DFT results

[RPBE] asymmetric coincidence boundary in fcc Ir (Σ27, 35.4°, (1 -4 1)∥(-11 -4 5)) with an O interstitial, number 2 of 123 candidate sites, most stable first, ranked by a machine-learned force field, solute areal density 1.06 nm⁻² (remark: not checked against measurements; the solute changed the boundary's structure): segregation energy, E_seg = E(segregated) − E(most stable site in bulk Ir) = -2.34 eV